r2SCAN+rVV10 run on Hf adatom on free-standing 1H-WS₂ monolayer with a WS_6 vacancy, one W removed with all six nearest S, at the highest point of the minimum-energy path through the sheet finished: distance from the sheet's mid-plane = 0.00 Å, Bader charge of Hf = 1.28 e, Hirshfeld moment of Hf = 0.31 μB, net spin moment = 2 μB, shortest Hf-W distance = 3.02 Å, deformation energy of the sheet = 0.40 eV
r²SCAN run on wurtzite AlN (space group P63mc), B on Al's site next to interstitial H, charge -1 (remark: such values missed their lab check) finished: initial-state N 1s binding-energy shift from the perfect crystal (mean over 2 atoms 1.8 Å from the defect's centre, the lower in value of 2 sorts there) = -0.19 eV, initial-state N 1s binding-energy shift from the perfect crystal (one atom 1.8 Å from the defect's centre, the higher in value of 2 sorts there) = -0.11 eV, initial-state N 1s binding-energy shift from the perfect crystal (one atom 2.6 Å from the defect's centre, the lower in value of 2 sorts there) = -0.63 eV, initial-state N 1s binding-energy shift from the perfect crystal (mean over 2 atoms 2.6 Å from the defect's centre, the higher in value of 2 sorts there) = -0.46 eV, initial-state N 1s binding-energy shift from the perfect crystal (one atom 3.5 Å from the defect's centre) = -2.03 eV, initial-state N 1s binding-energy shift from the perfect crystal (one atom 3.8 Å from the defect's centre) = -0.61 eV
r2SCAN+rVV10 run on fluorinated α-Al2O3(0001), with 15.3 bridging F per nm², after adsorbing 5.8 HF per nm², reaction HF(g) → HF(surface, split or whole), 1.37 nm² cell (remark: not checked against measurements; a rebuilt layer, which a real surface needn't reach) finished: mean reaction energy (from zero up to this coverage) = -0.73 eV, mean reaction energy (from 4.4 per nm² up to this coverage) = -0.90 eV
LDA run on wurtzite AlN in which Zn replaces 18.8% of the cations and 6.25% of the N sites are left vacant for charge compensation, cell and ions relaxed to zero stress, one Al₃₉Zn₉N₄₅ SQS cell, single ferroelectric domain (remark: not checked against measurements) finished: elastic constant C11 = 313 GPa, elastic constant C12 = 125 GPa, elastic constant C13 = 103 GPa, elastic constant C33 = 298 GPa, elastic constant C44 = 88 GPa
LDA run on polar orthorhombic ZrO₂ (space group 29) with cation-site Er at 6.25% and compensating O vacancies on 1.56% of the O sublattice, biaxially strained (0%) (001) film, one Zr₃₀Er₂O₆₃ special quasi-random supercell, monodomain state, direction 1 the long axis and direction 3 the polar axis, with P measured from fluorite (remark: not checked against measurements) finished: elastic constant C11 = 382 GPa, elastic constant C22 = 382 GPa, elastic constant C33 = 372 GPa, elastic constant C23 = 133 GPa, elastic constant C13 = 131 GPa, elastic constant C12 = 164 GPa
r²SCAN run on amorphous InGaZnO₄ with a low mass density of 4.75 g cm⁻³, O atom (bonded to 2 Ga and 1 Zn; 2.40 Å from the defect) at interstitial H (charge +1; as a hydroxyl; nearest metals Ga at 2.5 Å, In at 2.8 Å, In at 2.9 Å, In at 3.0 Å and In at 3.0 Å) (remark: not checked against measurements; a learned potential made the glass; includes a lasting rearrangement of the glass; without the cell's charged background, about 0.2 eV higher per unit of positive charge; with the core hole its sign may differ) finished: initial-state O 1s binding-energy shift (relative to its element's mean in the defect-free film) = -0.07 eV, initial-state O 1s binding-energy shift (relative to the same atom without the defect) = 0.05 eV
PBEsol on r2SCAN geometries run on interstitial Cu in amorphous W₂C, relaxation started from the biggest holes in the network, averaged over sites (remark: the same calculation in r2SCAN missed its lab check; a learned potential made the glass; other atoms move most in some hops; the glass settled further at some sites; single hops understate the barrier to diffusion) finished: barrier of the easiest single hop = 2.28 eV, solution energy at the easiest hop's saddle (against bulk Cu) = 2.90 eV
harmonic transition-state theory on RPBE//rev-vdW-DF2 run on SiI₂OC(CH₃)(CHC(CH₃)(O))(a) → SiIOC(CH₃)(CHC(CH₃)(O))(a) + I(a) on CoSi (100) with Co/Si termination (remark: an adsorbate has partly split; only an estimate, as no saddle converged) finished: log10 of the forward rate constant in s⁻¹ (200 °C) = 11.7, log10 of the forward rate constant in s⁻¹ (300 °C) = 11.7, log10 of the forward rate constant in s⁻¹ (400 °C) = 11.8